Computed values

Fe2TaGe [Fm-3m] by mBEEF -> net moment 0.25 μB/atom
tetragonal NiVBaP2 [I-4m2], +1.6% equibiaxial strain in (110) by PBEsol+SOC -> net moment 0.19 μB/atom
ScFeB2O6 [R-3] by mTASK (remark: not the ground state) -> net moment 0.50 μB/atom
hexagonal Pd5Co [P-62m], +2.25% equibiaxial strain in (10-10) by optB88-vdW+SOC -> net moment 0.63 μB/atom